Simulation summary

formula, space group, theory, result
Ca2In3Bi3, Pmmm, r2SCAN+rVV10, mean Bader basin volume (Ca) 15.0 Å³; mean Bader basin volume (In) 29.0 Å³; mean Bader basin volume (Bi) 36.2 Å³
ScZr2, "Cmcm, No. 63", DFT (r2SCAN), mean Bader basin volume (Sc) 14.2 Å³; mean Bader basin volume (Zr) 28.4 Å³
Zr4Nb2Ge3C3, "C2/c, No. 15", DFT (r2SCAN), mean Bader basin volume (Zr) 13.4 Å³; mean Bader basin volume (Nb) 13.6 Å³; mean Bader basin volume (Ge) 22.6 Å³; mean Bader basin volume (C) 13.3 Å³
C11H11Fe2NO7S2, P-1, r2SCAN+rVV10, mean Bader basin volume (N) 10.4 Å³; mean Bader basin volume (H) 6.8 Å³; mean Bader basin volume (Fe) 9.5 Å³; mean Bader basin volume (C) 9.1 Å³; mean Bader basin volume (O) 18.8 Å³; mean Bader basin volume (S) 22.1 Å³
Y5MgRh6, "Immm, No. 71", DFT (r2SCAN), mean Bader basin volume (Y) 14.2 Å³; mean Bader basin volume (Mg) 6.1 Å³; mean Bader basin volume (Rh) 25.4 Å³
Sc4MgRh, F-43m, DFT (r2SCAN), mean Bader basin volume (Sc) 16.9 Å³; mean Bader basin volume (Mg) 25.0 Å³; mean Bader basin volume (Rh) 36.2 Å³
CsLiCeO3, "Cmcm, No. 63", DFT (r2SCAN), mean Bader basin volume (Cs) 34.2 Å³; mean Bader basin volume (Li) 2.9 Å³; mean Bader basin volume (Ce) 16.5 Å³; mean Bader basin volume (O) 17.2 Å³
C5H5BO4, "P2_1/c, No. 14", r2SCAN+rVV10, mean Bader basin volume (C) 10.1 Å³; mean Bader basin volume (H) 4.0 Å³; mean Bader basin volume (B) 1.9 Å³; mean Bader basin volume (O) 16.8 Å³
ScPd5Ga, "P4/mmm, No. 123", DFT (r2SCAN), mean Bader basin volume (Sc) 10.0 Å³; mean Bader basin volume (Pd) 18.1 Å³; mean Bader basin volume (Ga) 11.5 Å³
KLu(CO3)2, C2/c, DFT (r2SCAN), mean Bader basin volume (K) 18.9 Å³; mean Bader basin volume (Lu) 11.5 Å³; mean Bader basin volume (C) 3.1 Å³; mean Bader basin volume (O) 14.9 Å³
FeCO3 (iron carbonate), "C2/c, No. 15", r2SCAN+U, mean Bader basin volume (Fe) 9.6 Å³; mean Bader basin volume (C) 2.9 Å³; mean Bader basin volume (O) 12.2 Å³
Zr2TaZn, "Pmmm, No. 47", DFT (r2SCAN), mean Bader basin volume (Zr) 16.7 Å³; mean Bader basin volume (Ta) 24.3 Å³; mean Bader basin volume (Zn) 20.3 Å³
C14H14F2N2NiO10S2, "P-1, No. 2", r2SCAN+rVV10, mean Bader basin volume (F) 14.5 Å³
BaSi7N10, "Pc, No. 7", DFT (r2SCAN), mean Bader basin volume (Ba) 25.9 Å³; mean Bader basin volume (Si) 3.2 Å³; mean Bader basin volume (N) 16.5 Å³
Th4GeAsSe2, "P2/m, No. 10", r2SCAN+rVV10, mean Bader basin volume (Th) 24.2 Å³; mean Bader basin volume (Ge) 30.0 Å³; mean Bader basin volume (As) 29.6 Å³; mean Bader basin volume (Se) 29.1 Å³
double perovskite Sr2InSbO6, -, DFT (r2SCAN), mean Bader basin volume (Sr) 16.1 Å³; mean Bader basin volume (In) 11.1 Å³; mean Bader basin volume (Sb) 8.7 Å³; mean Bader basin volume (O) 13.6 Å³
LaRu2SiP, I4mm, DFT (r2SCAN), mean Bader basin volume (La) 20.3 Å³; mean Bader basin volume (Ru) 17.8 Å³; mean Bader basin volume (Si) 14.4 Å³; mean Bader basin volume (P) 17.0 Å³
Hf2RhPt9, "P4/mmm, No. 123", DFT (r2SCAN), mean Bader basin volume (Hf) 11.2 Å³; mean Bader basin volume (Rh) 14.1 Å³; mean Bader basin volume (Pt) 17.0 Å³
MnScInBr6, "P312, No. 149", r2SCAN+U+rVV10, mean Bader basin volume (Mn) 12.3 Å³; mean Bader basin volume (Sc) 10.4 Å³; mean Bader basin volume (In) 30.7 Å³; mean Bader basin volume (Br) 38.1 Å³
Mg2Ni3Ir, "R-3m, No. 166", DFT (r2SCAN), mean Bader basin volume (Mg) 5.6 Å³; mean Bader basin volume (Ni) 15.1 Å³; mean Bader basin volume (Ir) 25.1 Å³
LaYMg6, "P-6m2, No. 187", DFT (r2SCAN), mean Bader basin volume (La) 31.4 Å³; mean Bader basin volume (Y) 23.4 Å³; mean Bader basin volume (Mg) 25.9 Å³
Sr10MnRu4O20, "I4/mmm, No. 139", r2SCAN+U, mean Bader basin volume (Sr) 16.2 Å³; mean Bader basin volume (Mn) 6.8 Å³; mean Bader basin volume (Ru) 10.1 Å³; mean Bader basin volume (O) 13.3 Å³
HfFeRuSn, "F-43m, No. 216", DFT (r2SCAN), mean Bader basin volume (Hf) 12.8 Å³; mean Bader basin volume (Fe) 14.0 Å³; mean Bader basin volume (Ru) 19.1 Å³; mean Bader basin volume (Sn) 17.1 Å³
C20H12Cl2N2Pd, "P-1, No. 2", r2SCAN+rVV10, mean Bader basin volume (N) 11.5 Å³; mean Bader basin volume (H) 6.5 Å³; mean Bader basin volume (Pd) 18.8 Å³; mean Bader basin volume (C) 10.8 Å³; mean Bader basin volume (Cl) 32.7 Å³
Ta2Ni3Pt2, C2/m, DFT (r2SCAN), mean Bader basin volume (Ta) 12.4 Å³; mean Bader basin volume (Ni) 11.8 Å³; mean Bader basin volume (Pt) 18.2 Å³
CuFe2Cl8, "C2/m, No. 12", r2SCAN+U+rVV10, mean Bader basin volume (Cu) 10.5 Å³; mean Bader basin volume (Fe) 11.1 Å³; mean Bader basin volume (Cl) 29.8 Å³
BaCa2MgAg4, "R-3m, No. 166", DFT (r2SCAN), mean Bader basin volume (Ba) 32.5 Å³; mean Bader basin volume (Ca) 15.3 Å³; mean Bader basin volume (Mg) 9.3 Å³; mean Bader basin volume (Ag) 36.5 Å³
Ca4MgPd3, "I4/mcm, No. 140", DFT (r2SCAN), mean Bader basin volume (Ca) 15.2 Å³; mean Bader basin volume (Mg) 8.9 Å³; mean Bader basin volume (Pd) 39.1 Å³
Cs8Au4HBr3, "R-3m, No. 166", r2SCAN+rVV10, mean Bader basin volume (Cs) 41.1 Å³; mean Bader basin volume (Au) 51.1 Å³; mean Bader basin volume (H) 27.6 Å³; mean Bader basin volume (Br) 47.2 Å³
B33 ZrAl, -, DFT (r2SCAN), mean Bader basin volume (Zr) 17.9 Å³; mean Bader basin volume (Al) 21.4 Å³
CrP4O12, "P2_1, No. 4", r2SCAN+U, mean Bader basin volume (Cr) 6.8 Å³; mean Bader basin volume (P) 2.9 Å³; mean Bader basin volume (O) 16.3 Å³
Pr5Si3, "I4/mcm, No. 140", DFT (r2SCAN), mean Bader basin volume (Pr) 25.2 Å³; mean Bader basin volume (Si) 30.9 Å³